First-principles data

Crystal; System; Functional; Remark; Segregation energy from the film's middle (negative if favorable) [eV per La]
antipolar Pbca HfO2 (001) slab in vacuum (6 cation layers); Miller indices based on a 10.0 × 5.2 × 5.0 Å unit cell, unpassivated, 2 La_Hf + 1 V_O per 52 Å² cell, La in the surface cation layer; LDA on r2SCAN+rVV10 geometries; the same calculation in r2SCAN+rVV10 missed its lab check; -1.201
freestanding (110)-oriented rutile GeO2 (P42/mnm) film 6 cation layers thick; 2×1 in-plane supercell, bare slab, 2 La replacing Ge plus 1 O vacancy in a 36 Å² cell, dopants in the topmost cation layer; one-shot HSE06 on r2SCAN+rVV10 orbitals and geometries; the same calculation in r2SCAN+rVV10 missed its lab check; -0.798
isolated slab with 6 metal-atom layers built from bulk P21/c ZrO2 in the (001) orientation; 2x1 cell, bare film, La-doped at 1 Zr sites with 1 interstitial H, cell area 54 Å², dopants in the 2nd cation layer; LDA on r2SCAN+rVV10 geometries; the same calculation in r2SCAN+rVV10 missed its lab check; -0.881